PBEsol + Boltzmann transport run on Cu3Pt [Pm-3m, #221] (remark: the same calculation in r2SCAN missed its lab check) finished: electron mean free path λ at 295 K, from the ρλ product and the phonon-limited resistivity = 25.8 nm, current-weighted average mean free path of electrons at 295 K = 29.3 nm
PBEsol + Boltzmann transport run on L12 Ga3Sc (remark: the same calculation in r2SCAN missed its lab check) finished: electron mean free path λ at 295 K, from the ρλ product and the phonon-limited resistivity = 7.65 nm, current-weighted average mean free path of electrons at 295 K = 8.61 nm
RPBE + Boltzmann transport run on Pd2B [Pnnm] (remark: the same calculation in r2SCAN missed its lab check) finished: electron mean free path in the a direction at 295 K, as the ρλ product over the electron-phonon resistivity = 11.9 nm, electron mean free path in the b direction at 295 K, as the ρλ product over the electron-phonon resistivity = 9.59 nm, phonon-limited electron mean free path at 295 K along the c axis, calculated as ρλ divided by the phonon-limited resistivity = 9.43 nm, electron mean free path along [100], weighted by contribution to the current, at 295 K = 13.0 nm, b-axis electron mean free path at 295 K (current-weighted average) = 10.5 nm, current-weighted average electronic mean free path in the c direction at 295 K = 10.3 nm
PBEsol + Boltzmann transport run on Al3Ni [Pnma] (remark: the same calculation in r2SCAN missed its lab check) finished: electron mean free path in the a direction at 295 K, as the ρλ product over the electron-phonon resistivity = 13.2 nm, electron mean free path in the b direction at 295 K, as the ρλ product over the electron-phonon resistivity = 11.1 nm, phonon-limited electron mean free path at 295 K along the c axis, calculated as ρλ divided by the phonon-limited resistivity = 11.3 nm, electron mean free path along [100], weighted by contribution to the current, at 295 K = 15.3 nm, b-axis electron mean free path at 295 K (current-weighted average) = 12.5 nm, current-weighted average electronic mean free path in the c direction at 295 K = 12.7 nm